Al2CuAgS4 [I-42m] by r²SCAN -> formation energy from the elements -0.9 eV per atom
GaCuY2 (110) surface [P4/mmm], 4.9 Å film by HSE06 (remark: doubtful: it includes the strain energy of another functional's geometry) -> surface energy γ 1.1 J/m^2
MnMg13 (110) surface [C2/m], 14.2 Å film by r²SCAN (remark: not the ground state) -> surface energy γ 0.7 J/m^2
InAuCo [P3m1] by HSEsol -> magnetic moment per atom 0.6 μ_B/atom